cubic Y2O3 (space group Ia-3), F on O's site next to interstitial H, charge 0 by DFT (r2SCAN) (remark: such values missed their lab check, which had only other elements) → initial-state Y 3d binding-energy shift from the perfect crystal (one atom 0.5 Å from the defect's centre) 0.10 eV, initial-state Y 3d binding-energy shift from the perfect crystal (one atom 3.6 Å from the defect's centre) -0.02 eV, initial-state Y 3d binding-energy shift from the perfect crystal (one atom 3.7 Å from the defect's centre) 0.32 eV, initial-state Y 3d binding-energy shift from the perfect crystal (one atom 3.8 Å from the defect's centre) -0.01 eV, initial-state Y 3d binding-energy shift from the perfect crystal (one atom 3.9 Å from the defect's centre) 0.29 eV, initial-state Y 3d binding-energy shift from the perfect crystal (one atom 4.0 Å from the defect's centre, the lower in value of 2 sorts there) -0.05 eV